[transition-state theory on rev-vdW-DF2//r²SCAN+rVV10 (no better than guessing on published processes)] bare Cu(111) versus hydroxylated monoclinic ZrO2(-111), with 4.5 bridging OH per nm², initial uptake of dichlorobis(cyclopentadienyl)hafnium with no inhibitor, precursor at 10 Pa (remark: this method missed its lab check on sticking probabilities; first steps on ideal surfaces, not a film's selectivity; the limits are for a further step that takes 1 s or no time; this approach missed its lab check on selectivity; uptake on Cu(111) may be too high; uptake on ZrO2 may be too high): upper limit of log10 of the uptake rate on Cu(111) over that on ZrO₂ at 250 °C = -1.5, upper limit of log10 of the uptake rate on Cu(111) over that on ZrO₂ at 350 °C = -1.3